Computed values

cubic Mn7PbO12 / PBE+U / magnetization M: 1.4 Bohr magnetons per atom
RuCu3 [P4/mmm], +4.5% shear strain between [110] and [001] / PET-OMAD-S (machine-learned potential) / strain energy per atom: 7.139 meV per atom / stress in shear: 4.260 GPa
orthorhombic yttrium scandium indium nitride (YSc3InN5) [#44], under 15 GPa / DFT (PBEsol) / calculated E_gap: 0.5 eV
LuSi2TaO8 [I-4] / MACE-MPA-0+D3(BJ) (machine-learned potential) / arithmetic mean of the Voigt and Reuss shear moduli: 107.4 GPa / Young's modulus E in the Hill approximation: 278.8 GPa / second-order elastic constant C11: 430.5 GPa / second-order elastic constant C12: 176.0 GPa / second-order elastic constant C13: 145.9 GPa / second-order elastic constant C33: 310.6 GPa